DFT results

| formula | case | theory | remark | result |
|---|---|---|---|---|
| O-precovered Mo(110) (θ = 0.5 ML, threefold hollows, 2×1 structure) | HfCl4 adsorbed on a full inhibitor layer of (dimethylamino)trimethylsilane (bound by SiMe3(NMe2) → SiC3H9* + C2H6N*; 1.1 per nm²), 1.82 nm² cell, gas at 10 Pa | transition-state theory on optB88-vdW//r2SCAN+rVV10 | not checked against measurements; with estimated vibrations | base-10 logarithm of the equilibrium fractional coverage of the intact adsorbate at 250 °C, without reactions -2.0 |
| TiN(111), with a full layer of O in the places of the next N, and H on one O in three | bis(ethylcyclopentadienyl)ruthenium adsorbed on a full inhibitor layer of 3-hexyne (bound by hexyne + H* → C6H11*; 3.1 per nm²), less one molecule per cell,, 1.62 nm² cell, gas at 10 Pa | transition-state theory on r2SCAN+rVV10 | not checked against measurements; with estimated vibrations | base-10 logarithm of the equilibrium fractional coverage of the intact adsorbate at 250 °C, without reactions -9.4 |
| NH<sub>2</sub>-covered SiO<sub>2</sub>(101) in the α-cristobalite phase with an areal density of 4.9 NH<sub>2</sub>/nm² | tetrakis(ethylmethylamido)hafnium adsorbed, 1.63 nm² cell, gas at 10 Pa | transition-state theory on HSE06-D3(BJ)//r2SCAN+rVV10 | not checked against measurements; the slab has a lower form; the surface is metastable, as it has a lower form | base-10 logarithm of the equilibrium fractional coverage of the intact adsorbate at 250 °C, without reactions -9.1 |
| non-crystalline HfO<sub>2</sub> with 6.7 surface OH groups per square nanometer | H2O adsorbed on a full inhibitor layer of CF3COOH (bound by CF3COOH + OH* → C2O2F3* + H2O; 4.2 per nm²), 1.19 nm² cell, gas at 10 Pa | transition-state theory on r2SCAN+rVV10 | this method missed its lab check on layers' densities and losses; one patch of a glass that a learned potential made | base-10 logarithm of the equilibrium fractional coverage of the intact adsorbate at 250 °C, without reactions -0.8 |
| pristine W(110) | HfCl4 adsorbed on a full inhibitor layer of butanethiol (bound by BuSH → C4H9S* + ½ H2; 6.1 per nm²), 1.48 nm² cell, gas at 10 Pa | transition-state theory on r2SCAN+rVV10 | not checked against measurements; with estimated vibrations | base-10 logarithm of the equilibrium fractional coverage of the intact adsorbate at 250 °C, without reactions -10.5 |
| non-crystalline Al<sub>2</sub>O<sub>3</sub> with 7.2 surface OH groups per square nanometer | H2 adsorbed on a full inhibitor layer of butyltrihydroxysilane (bound by Si(nBu)(OH)3 + OH* → SiC4H11O3* + H2O; 3.6 per nm²), 1.11 nm² cell, gas at 10 Pa | transition-state theory on optB88-vdW//r2SCAN+rVV10 | r2SCAN+rVV10 missed its lab check on layers' densities and losses; one patch of a glass that a learned potential made; the slab has a lower form | base-10 logarithm of the equilibrium fractional coverage of the intact adsorbate at 250 °C, without reactions -7.4 |
| amorphous MoO<sub>3</sub> with an OH density of 4.1 nm⁻², as a model of native Mo oxide | MoO2Cl2 adsorbed on a full inhibitor layer of acetic acid (bound by AcOH + OH* → C2H3O2* + H2O; 4.1 per nm²), less one molecule per cell,, 1.46 nm² cell, gas at 10 Pa | transition-state theory on optB88-vdW//r2SCAN+rVV10 | not checked against measurements; a structure isn't fully relaxed; one patch of a glass that a learned potential made; the reference layer relaxed to a lower form; with estimated vibrations | base-10 logarithm of the equilibrium fractional coverage of the intact adsorbate at 400 °C, without reactions -9.1 |
| pristine Co(0001) | bis(cyclopentadienyl)cobalt adsorbed on a full inhibitor layer of acetic acid (bound by AcOH → C2H3O2* + ½ H2; 6.8 per nm²), 1.47 nm² cell, gas at 10 Pa | transition-state theory on optB88-vdW//r2SCAN+rVV10 | not checked against measurements; its electronic state is in doubt; with estimated vibrations | base-10 logarithm of the equilibrium fractional coverage of the intact adsorbate at 250 °C, without reactions -9.2 |
| pristine Cu(111) | tricarbonyl(trimethylenemethane)ruthenium adsorbed on a full inhibitor layer of butanoic acid (bound by nPrCOOH → C4H7O2* + ½ H2; 6.1 per nm²), less one molecule per cell,, 1.48 nm² cell, gas at 10 Pa | transition-state theory on r2SCAN+rVV10 | not checked against measurements; with estimated vibrations | base-10 logarithm of the equilibrium fractional coverage of the intact adsorbate at 250 °C, without reactions -9.7 |
| bare Pt(111) | tricarbonyl(trimethylenemethane)ruthenium adsorbed on a full inhibitor layer of 3-hexyne (bound by hexyne → C6H9* + ½ H2; 3.0 per nm²), 1.67 nm² cell, gas at 10 Pa | transition-state theory on r2SCAN+rVV10 | not checked against measurements; with estimated vibrations | base-10 logarithm of the equilibrium fractional coverage of the intact adsorbate at 250 °C, without reactions -8.2 |
| non-crystalline InGaZnO<sub>4</sub> with 6.9 surface OH groups per square nanometer | tricarbonyl(2,3-dimethylbutadiene)ruthenium adsorbed, 1.16 nm² cell, gas at 10 Pa | transition-state theory on HSE06-D3(BJ)//r2SCAN+rVV10 | not checked against measurements; one patch of a glass that a learned potential made; the slab has a lower form | base-10 logarithm of the equilibrium fractional coverage of the intact adsorbate at 250 °C, without reactions -5.7 |
| Ru(0001) surface with a full monolayer of hydrogen adsorbed at fcc sites | tetrakis(dimethylamido)hafnium adsorbed, 1.01 nm² cell, gas at 10 Pa | transition-state theory on optB88-vdW//r2SCAN+rVV10 | not checked against measurements; another reaction may be faster | base-10 logarithm of the equilibrium fractional coverage of the intact adsorbate at 250 °C, without reactions -5.6 |